Computed values

Crystal & System & Theory & Remark & Result \\
\hline
(0001) face of low quartz (α-SiO$_{2}$), terminated by geminal silanols at 9.7 per nm² & C atom (in C2H6Al; bonded to 3 H and Al; one of 2 alike) of the adsorbed product of the step O-H* + AlMe3 → O-AlMe2* + CH4, areal coverage of 0.70 per square nanometer & r2SCAN ΔSCF on r2SCAN+rVV10 geometries & not checked against measurements; the product may have lower forms & C 1s core-level shift (CLS) referenced to C coordinated by 3 H and Al in the free AlMe3 molecule -0.85 eV; C 1s core-electron binding-energy shift excluding final-state relaxation, relative to C coordinated by 3 H and Al in gas-phase AlMe₃ -0.17 eV; final-state relaxation contribution to the C 1s BE shift with respect to the C atom bonded to 3 H and Al in the gas-phase trimethylaluminium molecule -0.68 eV \\
amorphous HfO$_{2}$ with a surface fluorine density of 6.7 nm⁻² & C atom (bonded to 3 H and O) of intact adsorbed MeOH, areal coverage of 0.84 per square nanometer & HSE06 ΔSCF on r2SCAN+rVV10 geometries & not checked against measurements; one small patch, and a learned potential made the glass; the surface is metastable, as it has a lower form; a bond of the surface opens & C 1s CLS (reference: C bonded to 3 H and O in gas-phase MeOH) 0.21 eV \\
amorphous Al2O3 with 7.2 OH per nm² & C atom (bonded to 3 H and C; one of 9 alike) of intact adsorbed Ta(NtBu)(NEt2)3, coverage 0.45 per nm² & PBEsol ΔSCF on r2SCAN+rVV10 geometries & not checked against measurements; one small patch, and a learned potential made the glass; the surface is metastable, as it has a lower form; at best metastable, as a reacted form is lower & core-level C 1s binding-energy shift (relative to C bonded to 3 H and C in gaseous Ta(NtBu)(NEt2)3, a mean over 9 such atoms) -0.49 eV \\
Si(100)-(2×1), with one NH2 and one H on each dimer, and every NH2 on the same side of the row & C atom (in C4F6; bonded to F and 2 C, and to Si of the surface; one of 2 alike) of reacted hexafluorobutadiene (turned into C4H4F6N2 (with H4N2 from the slab, on Si)), coverage 0.85 per nm² & r2SCAN ΔSCF on r2SCAN+rVV10 geometries & not checked against measurements; other products may be lower & ΔE$_{B}$(C 1s) relative to C(2 C, F) in gaseous C$_{4}$F$_{6}$ -3.15 eV; initial-state part of the C 1s shift (relative to C bonded to 2 C and F in gaseous C4F6) -0.62 eV; final-state (screening) part of the C 1s shift (relative to C bonded to 2 C and F in gaseous C4F6) -2.53 eV \\